Simulation summary

## Sr<sub>3</sub>Te<sub>2</sub>Se in P-3m1, #164, at 600 K
r2SCAN+rVV10 results
percentage ratio of third-order to harmonic forces under classical thermal sampling: 28
four-phonon percentage of the total scattering rate of heat-carrying phonons: 21
tunnelling contribution as a percentage of thermal conductivity: 6

## ZrSi2-type HfSi<sub>2</sub>, at 300 K
r2SCAN meta-GGA results
percentage ratio of third-order to harmonic forces under classical thermal sampling: 14
four-phonon percentage of the total scattering rate of heat-carrying phonons: 4
tunnelling contribution as a percentage of thermal conductivity: 1

## Ra<sub>2</sub>MnCl<sub>6</sub> in P2<sub>1</sub>/c, #14, at 300 K
r2SCAN+U+rVV10 results
percentage ratio of third-order to harmonic forces under classical thermal sampling: 24
four-phonon percentage of the total scattering rate of heat-carrying phonons: 10
tunnelling contribution as a percentage of thermal conductivity: 18

## MgGeP2 in I-42d, at 300 K
r2SCAN meta-GGA results
percentage ratio of third-order to harmonic forces under classical thermal sampling: 17
four-phonon percentage of the total scattering rate of heat-carrying phonons: 7
tunnelling contribution as a percentage of thermal conductivity: 1

## Cs2PtC2 in P-3m1, at 600 K
r2SCAN meta-GGA results
percentage ratio of third-order to harmonic forces under classical thermal sampling: 26
four-phonon percentage of the total scattering rate of heat-carrying phonons: 31
tunnelling contribution as a percentage of thermal conductivity: 8

## ζ-Nb<sub>2</sub>O<sub>5</sub>, at 600 K
r2SCAN meta-GGA results
percentage ratio of third-order to harmonic forces under classical thermal sampling: 20
four-phonon percentage of the total scattering rate of heat-carrying phonons: 10
tunnelling contribution as a percentage of thermal conductivity: 22

## BaMgO2 in Cmcm, at 600 K
r2SCAN meta-GGA results
percentage ratio of third-order to harmonic forces under classical thermal sampling: 25
four-phonon percentage of the total scattering rate of heat-carrying phonons: 25
tunnelling contribution as a percentage of thermal conductivity: 13

## A-type Y<sub>2</sub>O<sub>3</sub> in P-3m1, #164, at 300 K
r2SCAN meta-GGA results
percentage ratio of third-order to harmonic forces under classical thermal sampling: 14
four-phonon percentage of the total scattering rate of heat-carrying phonons: 13
tunnelling contribution as a percentage of thermal conductivity: 6

## Ba<sub>2</sub>Cd(BO<sub>3</sub>)<sub>2</sub> in C2/m, #12, at 300 K
r2SCAN meta-GGA results
percentage ratio of third-order to harmonic forces under classical thermal sampling: 15
four-phonon percentage of the total scattering rate of heat-carrying phonons: 10
tunnelling contribution as a percentage of thermal conductivity: 11

## Y<sub>6</sub>TeO<sub>12</sub> in R-3, #148, at 300 K
r2SCAN meta-GGA results
percentage ratio of third-order to harmonic forces under classical thermal sampling: 14
four-phonon percentage of the total scattering rate of heat-carrying phonons: 6
tunnelling contribution as a percentage of thermal conductivity: 7

## Ba<sub>2</sub>YbBiO<sub>6</sub> in R-3, #148, at 300 K
r2SCAN meta-GGA results
percentage ratio of third-order to harmonic forces under classical thermal sampling: 16
four-phonon percentage of the total scattering rate of heat-carrying phonons: 23
tunnelling contribution as a percentage of thermal conductivity: 15

## Ba<sub>3</sub>GaN<sub>3</sub> in P6<sub>3</sub>/m, #176, at 300 K
r2SCAN meta-GGA results
percentage ratio of third-order to harmonic forces under classical thermal sampling: 21
four-phonon percentage of the total scattering rate of heat-carrying phonons: 10
tunnelling contribution as a percentage of thermal conductivity: 10